Q: What does r2SCAN give for an interstitial O atom next to a substitutional B impurity at the Si site in 4H-silicon carbide [P63mc, No. 186] (4H polytype, charge -1, Cs symmetry)?
A: The bond length B-O (at the defect) is 1.428 Å, the bond length O-C (at the defect) is 1.416 Å and the net spin moment is 0 μB.

Task: estimate the r2SCAN with semicore states result for an O atom (bonded to 2 In and 1 Zn at 1.94 to 2.09 Å) in amorphous In-Zn-O with In:Zn = 2:1 (defect-free, quenched sample 5) (remark: such values missed their lab check; a learned potential made the glass; the sign means little, as η is near 1).
Answer: quadrupole coupling C_Q of ¹⁷O 4.26 MHz